We ran r2SCAN+rVV10 on Ag3TaTe4 in P-43m and found that its energy above hull is 0.0 meV/atom, its cohesive energy is 3.70 eV/atom, its density is 6.57 g/cm³ and its formation energy with spin-orbit coupling is -0.209 eV/atom.

When rhombohedral Ba3InRhO6 in R-3c (at 300 kelvin) is calculated with DFT (r2SCAN), the lattice thermal conductivity is 5.8 W/(m K), the isotopically pure lattice thermal conductivity is 5.9 W/(m K), the lattice thermal conductivity in 100 nm grains is 4.0 W/(m K), the lattice thermal diffusivity is 2.6 mm²/s, the isochoric heat capacity is 2.23 MJ/(m³ K) and the heat capacity weighted anharmonic linewidth percent of frequency is 1.9.

We ran HSE06 + SOC on electrons as charge carriers in tetragonal Ca5As3F in I4/mcm and found that its Seebeck coefficient at 900 K (doping 1e+18 per cm³) is -642 μV/K, its Seebeck coefficient at 900 K (doping 1e+19 per cm³) is -446 μV/K, its Seebeck coefficient at 900 K (doping 1e+20 per cm³) is -263 μV/K and its Seebeck coefficient at 900 K (doping 1e+21 per cm³) is -103 μV/K.

We ran hybrid DFT (HSE06) on tetragonal Cu4ZrTe4 in I-42m and found that its electronic permittivity is 8.94, its refractive index is 2.99, its birefringence is 0.030, its reflectance below the gap is 0.249 and its electronic polarisability is 38.1 Å³ per formula unit.

When K3LiSi4 in Pnma is calculated with DFT (r2SCAN), the electronic permittivity is 5.74, the ionic permittivity is 5.56, the refractive index is 2.39, the birefringence is 0.205, the reflectance below the gap is 0.169 and the electronic polarisability is 33.3 Å³ per formula unit.

We ran HSE06 + SOC on holes in Mo3Al8 in C2/m and found that its Seebeck coefficient at 900 K (doping 1e+18 per cm³) is -135 μV/K, its Seebeck coefficient at 900 K (doping 1e+19 per cm³) is -121 μV/K, its Seebeck coefficient at 900 K (doping 1e+20 per cm³) is 72 μV/K and its Seebeck coefficient at 900 K (doping 1e+21 per cm³) is 148 μV/K.

When BaMgSi in Pnma is calculated with HSE06 + SOC, the undoped conductivity over relaxation time (a, 300 K) is 0.0020 ×10¹⁸ per Ω m s, the undoped conductivity over relaxation time (a, 600 K) is 0.20 ×10¹⁸ per Ω m s, the undoped conductivity over relaxation time (a, 900 K) is 1.1 ×10¹⁸ per Ω m s, the undoped conductivity over relaxation time (b, 300 K) is 0.0030 ×10¹⁸ per Ω m s, the undoped conductivity over relaxation time (b, 600 K) is 0.32 ×10¹⁸ per Ω m s and the undoped conductivity over relaxation time (b, 900 K) is 1.9 ×10¹⁸ per Ω m s.

We ran DFT (r2SCAN) on tetragonal Cr5B3 in I4/mcm and found that its mean on site force constant (Cr) is 256 N/m and its mean on site force constant (B) is 234 N/m.

We ran DFT (r2SCAN) on Na2UF8 in I4/mmm (remark: has imaginary modes) and found that its highest polar longitudinal frequency is 551 cm-1.

When orthorhombic NpO2(IO3) in Pna2_1 is calculated with DFT (r2SCAN) (remark: without LO-TO splitting), the highest zone-center phonon is 838 cm⁻¹.

When tetragonal AgMg2InS4 in I-42m is calculated with DFT (r2SCAN) (remark: signs depend on the cell's orientation), the ions' part of the Pockels coefficient (r63) is 1.06 pm/V and the ions' part of the Pockels coefficient (r41) is 0.53 pm/V.

When orthorhombic Ba2ScGaS5 in Cmc2_1 is calculated with r2SCAN+rVV10 and r2SCAN, the strongest infrared line is 229 cm-1, the strongest infrared line's intensity is 731 km/mol, the total infrared intensity is 3884 km/mol and the highest polar longitudinal frequency is 397 cm-1.

We ran HSE06 + SOC on p-type carriers in monoclinic digallium trisulfide in Cm and found that its Seebeck coefficient at 600 K (doping 1e+18 per cm³) is 698 μV/K, its Seebeck coefficient at 600 K (doping 1e+19 per cm³) is 499 μV/K, its Seebeck coefficient at 600 K (doping 1e+20 per cm³) is 302 μV/K and its Seebeck coefficient at 600 K (doping 1e+21 per cm³) is 115 μV/K.

We ran HSE06 + SOC on p-type carriers in hexagonal strontium dihydride in P6_3/mmc and found that its Seebeck coefficient at 300 K (doping 1e+18 per cm³) is 418 μV/K, its Seebeck coefficient at 300 K (doping 1e+19 per cm³) is 225 μV/K and its Seebeck coefficient at 300 K (doping 1e+20 per cm³) is 69 μV/K.

When tetragonal CaZr(AsO4)2 in I-4m2 (at 600 kelvin) is calculated with DFT (r2SCAN), the frequency below which heat is carried in 100 nm grains (50%) is 94 cm-1 and the frequency below which heat is carried in 100 nm grains (90%) is 240 cm-1.

We ran r2SCAN+rVV10 on orthorhombic Sr2MnGaTe5 in Cmc2_1 and found that its highest phonon frequency is 238 cm-1, its mean phonon frequency is 107 cm-1, its Debye temperature of the mean phonon frequency is 205 K, its widest phonon gap is 17 cm-1, its zero point energy is 19.9 meV/atom and its isochoric specific heat at 298 K is 0.233 J/(g K).